DFT results

clean Ru(0001) surface, band of the antisymmetric N-C stretch of CH3 bonded to N (mixed with the rock of CH3 bonded to N; one mode per cell) at the reacting site before the step NMe2* + H* → HNMe2 (earlier: HNMe2 dissociates at a bond to H), 1.0 nm² cell
functional: r2SCAN+rVV10
remark: not checked against measurements
infrared intensity (per cell, field normal to the surface): 0.1 km/mol